Formula, Symmetry, Method, Computed electronic band gap [eV], experimental value
Nb₃Bi, Pm-3n, r2SCAN+rVV10, 0.0, "band gap 0 eV (A15, a metal, no gap)"
Sc₄In₃N₇, R3m, HSE12s, 2.0, -
Na₂CdSnS₃Se, Cm, r2SCAN, 1.7, -
YRh₂B₂C, Fmmm, PBEsol+DMFT, 0.0, -
Lu2GaAl2N5, I-4m2, TM, 1.7, -
MoVC, P2₁/m, LDA, 0.0, "MoVC (hexagonal): band gap 0 eV (a metal, no gap)"
Sr2MoWO6, P-1, HSE06, 0.0, -
KN3, R-3m, WC, 4.4, -